DFT results

According to RPBE on rescaled rev-vdW-DF2 geometries, Ni in place of one Al atom in the top plane of the Al/Co-terminated CoAl(110) surface (remark: the same calculation in rev-vdW-DF2 missed its lab check on pure metals) has a Ni-for-Al replacement energy (reference states: ferromagnetic solid for Ni, elemental solid for Al) of 1.66 eV and a seg. energy (ref. like site at depth 4.1 Å, negative favors this site) of -0.05 eV. According to r²SCAN+rVV10 on rescaled rev-vdW-DF2 geometries, Ge substituting for one Al atom in the first atomic layer of Al-terminated γ-TiAl(110) (indexing convention: 4 atoms per unit cell) (remark: the same calculation in rev-vdW-DF2 missed its lab check on pure metals; the slab may have a lower magnetic state) has an E_sub (Ge replacing Al, solid Ge and Al as references) of -0.63 eV and a seg. energy (ref. like site at depth 5.5 Å, negative favors this site) of -0.34 eV. According to BEEF-vdW on rescaled rev-vdW-DF2 geometries, Ru in place of one Si atom 0.6 Å below the Si-terminated C54-TiSi2(111) surface (axes a < b < c, Ru relaxes off the site) (remark: the same calculation in rev-vdW-DF2 missed its lab check on pure metals; the clean surface is partly reconstructed; metastable, as a structure with a displaced host atom lies lower) has an E_sub (Ru replacing Si, solid Ru and Si as references) of 1.06 eV and a seg. energy (ref. like site at depth 4.4 Å, negative favors this site) of 0.02 eV. According to BEEF-vdW on rescaled rev-vdW-DF2 geometries, a single Ti-for-Al substitution 4.2 Å under the mixed Al–Ni termination of NiAl(110) (remark: the same calculation in rev-vdW-DF2 missed its lab check on pure metals) has an E_sub (Ti replacing Al, solid Ti and Al as references) of 0.48 eV. At the BEEF-vdW on rescaled rev-vdW-DF2 geometries level, a stepped Ru(10-15) slab with one Ag-for-Ru substitution in its topmost atomic plane (remark: the same calculation in rev-vdW-DF2 missed its lab check on pure metals) shows an E_sub (Ag replacing Ru, solid Ag and Ru as references) of -0.31 eV and a seg. energy (ref. like site at depth 3.9 Å, negative favors this site) of -2.08 eV. At the BEEF-vdW on rescaled rev-vdW-DF2 geometries level, Cl in place of one Al atom 4.3 Å below the Al/Rh-terminated RhAl(110) surface (remark: the same calculation in rev-vdW-DF2 missed its lab check on pure metals) shows a substitution energy of Cl for Al (Cl referenced to gas-phase HCl minus ½ H2, Al to solid Al) of 6.03 eV. At the RPBE on rescaled rev-vdW-DF2 geometries level, Nb in place of one Ir atom 2.2 Å below the Ir(111) surface (remark: the same calculation in rev-vdW-DF2 missed its lab check on pure metals) shows an E_sub (Nb replacing Ir, solid Nb and Ir as references) of -2.64 eV and a seg. energy (ref. like site at depth 4.4 Å, negative favors this site) of -0.61 eV. At the RPBE on r²SCAN geometries level, Ir on Ti's site in amorphous Ru50Ti50 (mean over sites) (remark: not checked against measurements; a learned potential made the glass; only 1 site gave a value) shows an energy of substitution with Ir and Ti chemical potentials taken from the bulk elements of 0.21 eV. According to BEEF-vdW on rescaled rev-vdW-DF2 geometries, Cl substituting for one Si atom in the top layer of the Ni/Si-terminated NiSi(111) surface (lattice parameters b < a < c) (remark: the same calculation in rev-vdW-DF2 missed its lab check on pure metals; metastable, as the impurity lies lower away from the site) has a substitution energy of Cl for Si (Cl referenced to gas-phase HCl minus ½ H2, Si to solid Si) of 0.29 eV and a seg. energy (ref. like site at depth 4.9 Å, negative favors this site) of -2.85 eV. According to rev-vdW-DF2, substitutional C at a site 4.3 Å below the Rh(111) surface (C moves off-site on relaxation) (remark: this method missed its lab check on pure metals) has a formation energy of substitutional C at the Rh site with respect to CH4(g) − 2 H2(g) and Rh(s) of 3.67 eV. According to r²SCAN+rVV10 on rescaled rev-vdW-DF2 geometries, Si in place of one Mo atom 2.4 Å below the Si-terminated hexagonal MoSi2(10-11) surface (remark: the same calculation in rev-vdW-DF2 missed its lab check on pure metals) has an E_sub (Si replacing Mo, solid Si and Mo as references) of 3.48 eV and a seg. energy (ref. like site at depth 4.6 Å, negative favors this site) of -1.09 eV. According to rev-vdW-DF2, Al in place of one Si atom in the top plane of the Si-terminated Mo3Si(110) surface (remark: this method missed its lab check on pure metals) has an E_sub (Al replacing Si, solid Al and Si as references) of 0.54 eV and a seg. energy (ref. like site at depth 3.2 Å, negative favors this site) of 0.30 eV.